First-principles data

r2SCAN+rVV10 run on one W atom on free-standing pristine monolayer h-BN, where it lands finished: Bader charge of W = 0.08 e, Hirshfeld moment of W = 5.57 μB, net spin moment = 6 μB, shortest W-N distance = 2.73 Å, shortest W-B distance = 3.09 Å
CCSD(T)//ωB97X-D3(BJ) run on the gas-phase ion-pair formation e⁻ + WOBr → WO⁺ + Br⁻ + e⁻ (remark: not checked against measurements; some of this molecule's thresholds have a large triples correction) finished: thermochemical threshold energy at 0 K = 8.42 eV
HSE06 ΔSCF on r2SCAN+rVV10 geometries run on InGaZnO₄ (amorphous, bare surface), O atom (bonded to C; one of 5 alike) of intact adsorbed Mo(CO)6, adsorption density 0.86 nm⁻² (remark: its lab check passed, but had no case like this; one small patch, and a learned potential made the glass) finished: core-level O 1s binding energy (from the vacuum level of the adsorbate-free surface, calibrated to one measured line) = 539.74 eV, core-level O 1s binding-energy shift (relative to the substrate's own line) = 3.69 eV
LAK run on CrB-type CaSi (space group Cmcm), r2SCAN structure, axes c < a < b finished: ballistic conductance per area (across the (111) plane) = 0.238 ×10¹⁵ S/m²
r2SCAN meta-GGA run on wurtzite GaN with 8.33% Ca and 4.17% Ta on the cation sublattice, stress-free, single Ga₄₂Ca₄Ta₂N₄₈ special quasirandom structure, lowest-barrier path found without constraints for polarization reversal in 48 formula units (remark: not checked against measurements) finished: switching barrier = 90.9 meV per formula unit
ωB97M-V/C-PCM//B3LYP-D4 run on Si–N bond scission by aqueous HF/HCl in the SiN_x model cluster Si(NH₂)₃-NHSiH₃, reactants plus 3 explicit H2O, preformed etchant complex conc. 1 M, associative mechanism (remark: this method missed its lab check) finished: Gibbs energy of the reactant complex relative to the separated reactants (25 °C) = -36.0 kJ/mol, Gibbs energy of the first transition state relative to the separated reactants (Si-F forms, 25 °C) = -20.3 kJ/mol, Gibbs energy of the first intermediate relative to the separated reactants (adduct, 25 °C) = -118.4 kJ/mol, Gibbs energy of the second transition state relative to the separated reactants (Si-O forms, 25 °C) = -76.3 kJ/mol, Gibbs energy of the second intermediate relative to the separated reactants (adduct, 25 °C) = -78.9 kJ/mol, Gibbs energy of the third transition state relative to the separated reactants (2 H transfers, 25 °C) = -71.4 kJ/mol
HSE06 ΔSCF on r2SCAN+rVV10 geometries run on bare (0001) surface of α-Al₂O₃, N atom (bonded to 2 C and Hf, and to Al of the surface; one of 3 alike) of intact adsorbed Hf(NEtMe)4, adsorption density 0.73 nm⁻² (remark: not checked against measurements) finished: core-level N 1s binding-energy shift (relative to N bonded to 2 C and Hf in gaseous Hf(NEtMe)4) = 0.72 eV
DFT-LDA run on rock-salt MgO with 1 Be for Mg in 16 formula units, (111) film at +2% biaxial strain, space group Cm, pseudocubic axes a ≤ b ≤ c (remark: the same calculation in PBEsol on the r2SCAN+rVV10 structure missed its lab check) finished: optical permittivity along a = 3.16, optical permittivity along b = 3.17, optical permittivity along c = 3.17
r2SCAN ΔSCF on r2SCAN+rVV10 geometries run on adsorbate-free Ge(100) with buckled Ge-Ge dimers in a p(2×2) arrangement, O atom (in C5MoO5; bonded to C; one of 5 alike) of reacted Mo(CO)6 (split into C5MoO5 (on Ge) and CO (on Ge)), adsorption density 0.78 nm⁻² (remark: not checked against measurements; other products may be lower) finished: initial-state part of the O 1s shift (relative to O bonded to C in gaseous hexacarbonylmolybdenum) = -0.17 eV
transition-state theory on optB88-vdW//r2SCAN+rVV10 run on non-crystalline HfO₂ with 6.7 surface OH groups per square nanometer, reaction O-H* + Hf(NMe2)4 → O-Hf(NMe2)3* + HNMe2 (Hf(NMe2)4 = tetrakis(dimethylamido)hafnium) at a full inhibitor layer of chlorotrimethylsilane (bound by SiMe3Cl + H* → SiC3H9* + HCl; 2.5 per nm²), less one molecule per cell,, supercell area 1.19 nm², p_gas = 10 Pa (remark: not checked against measurements; from a constrained structure, not a true saddle; one patch of a glass that a learned potential made; with estimated vibrations) finished: Arrhenius activation energy of the reaction from the adsorbed state (250 °C) = 0.26 eV, log10 of the rate constant of the reaction from the adsorbed state in s⁻¹ (250 °C) = 7.4, log10 of the reverse rate constant in s⁻¹ (250 °C) = 10.5, log10 of the reaction probability per collision (250 °C) = -0.1
rev-vdW-DF2//r2SCAN+rVV10 run on non-crystalline TiO₂ with 4.1 surface OH groups per square nanometer, reaction O-H* + TiCl4 → O-TiCl3* + HCl at a full inhibitor layer of aniline (bound by aniline + OH* → C6H6N* + H2O; 2.7 per nm²), 1.46 nm² supercell (remark: not checked against measurements; one patch of a glass that a learned potential made) finished: transition-state energy (relative to the separated reactants) = -0.84 eV, activation barrier (from the adsorbed state) = 0.74 eV, shift of the transition-state energy by the inhibitor (inhibited less uninhibited surface, each at its best site) = -0.03 eV, reaction energy (from the separated reactants to the adsorbed products) = -0.85 eV, reaction energy (from the separated reactants to the separated products) = -0.60 eV
r2SCAN meta-GGA run on tungsten (space group Im-3m), substitutional osmium dopant finished: relaxation volume (216-site supercell) = -1.7 Å³, distance from the defect atom to the nearest W atom = 2.75 Å, Bader charge of the Os defect atom = -1.15 e